{"formula": "ZnPtBa2", "sg": "Amm2", "xc": "r²SCAN", "r.m.s. velocity on the Fermi surface [10⁵ m/s]": 4.24, "unscreened plasma frequency along a [eV]": 3.48, "plasma frequency ωp along b [eV]": 3.10, "ωp (E ∥ c) [eV]": 2.49}
{"formula": "B2 HfRu", "sg": "Pm-3m", "xc": "r²SCAN", "r.m.s. velocity on the Fermi surface [10⁵ m/s]": 8.34, "unscreened plasma frequency along a [eV]": 4.26, "plasma frequency ωp along b [eV]": 4.26, "ωp (E ∥ c) [eV]": 4.26}
{"formula": "Co2Si3", "sg": "P63/mmc", "xc": "r²SCAN", "r.m.s. velocity on the Fermi surface [10⁵ m/s]": 5.94, "unscreened plasma frequency along a [eV]": 5.84, "plasma frequency ωp along b [eV]": 5.84, "ωp (E ∥ c) [eV]": 3.60}
{"formula": "PtSrGe2", "sg": "Cmcm", "xc": "r²SCAN", "r.m.s. velocity on the Fermi surface [10⁵ m/s]": 6.87, "unscreened plasma frequency along a [eV]": 4.78, "plasma frequency ωp along b [eV]": 3.70, "ωp (E ∥ c) [eV]": 4.60}